Calculated properties

| Compound | Space group | System | Theory | Result | experiment |
|---|---|---|---|---|---|
| magnesium bismuthide | P42/nmc, no. 137 | - | r2SCAN | lattice thermal conductivity along the most conductive direction at 300 K (BTE, r2SCAN) 1.71 W/(m·K) | - |
| CuAl2-type Ta2Ni | I4/mcm | (001) surface, no spin | r2SCAN | work function Φ 4.3 eV | - |
| Li2ZnI4 | Fd-3m | - | r²SCAN+rVV10 | highest Γ-point phonon frequency without LO–TO splitting 295 cm⁻¹; phonon frequency ω of the strongest Raman-active mode with 120 < ω < 400 cm⁻¹ 132 cm⁻¹; Raman scattering efficiency of the strongest peak in the 120–400 cm⁻¹ range 496.1 10⁻⁹ per cm and steradian; fraction of the full spectrum's integrated Raman intensity due to the strongest line from 120 to 400 cm⁻¹ 53 %; combined scattering efficiency of all Raman peaks from 120 to 400 cm⁻¹ (longitudinal optical phonons omitted) 514.2 10⁻⁹ per cm and steradian | - |
| Ni5GeO8 | C2/m, no. 12 | - | r²SCAN+U | calculated band-gap energy 0.1 eV | - |
| KBaZnGaO4 | Pca21 | temperature: 300 | Boltzmann equation in PET-MAD, on a structure that the potential relaxed and DFT didn't | mean frequency-normalised phonon linewidth at 300 K from MLIP-based Boltzmann transport 13.18 % | - |
| Ta2Ru4ZnSn | P4/mmm, no. 123 | (112) surface | r2SCAN | work function Φ 4.5 eV | - |
| Sc2HfTi6 | P6/mmm, no. 191 | - | r2SCAN | net magnetic moment μ 0.0 μB/atom | - |
| Fe3RuS8 | P2/m | - | r²SCAN+rVV10 | volume 14 Å³ per atom | - |
| Ag3TaSe4 | P-43m, no. 215 | carriers: holes, per-atom: 0.1 | r2SCAN | superconducting T_c at 0.1 holes/atom (r2SCAN) 0.1 K; anisotropic T_c at a doping of 0.1 holes per atom (r2SCAN) 0.1 K; electron-phonon coupling strength calculated with r2SCAN at a hole concentration of 0.1 per atom 0.35; Allen–Dynes log-average phonon frequency (0.1 holes/atom, r2SCAN) 5.9 meV | - |
| BiSb3As6 | R3m, no. 160 | - | HSE06+D3 | volume 24 Å³ per atom | - |
| Ba2TaO4 | P4/mmm, no. 123 | - | r2SCAN | optical transmission window width above the lowest-energy plasmon 2.70 eV; spectral width of the hyperbolic region 0.29 eV; CIELAB chroma 42; lightness L* 25; colour coordinate a* 42; color coordinate b* -5 | - |
| LaAsO | I41/amd, no. 141 | - | Meep, on r²SCAN | image contrast of the mask's dense lines 96.8 %; mask's best-focus shift between two pitches 5.7 nm | - |
| NaHg2GaPo4 | I-42m, no. 121 | - | r²SCAN+rVV10 | volume 37 Å³ per atom | - |
| ScZr2N2 | Immm, no. 71 | - | r2SCAN | minimum over directions of the phonon-limited resistivity ρ at 300 K (r2SCAN, with SOC correction if any) 29.86 μΩ·cm | - |
| Rb2In2TeS3 | C2/c, no. 15 | - | r²SCAN+rVV10 | bulk modulus B 22 GPa | - |
| K2Cd3Te4 | Pnma, no. 62 | - | r²SCAN+rVV10 | mass per unit volume 4.93 g/cm³; E_compound − E_competing phases -4 meV atom⁻¹; E_coh per atom 2.57 eV/atom | K2Cd3Te4 (orthorhombic): density 4.93 g/cm³ (193 K, calculated from X-ray cell) |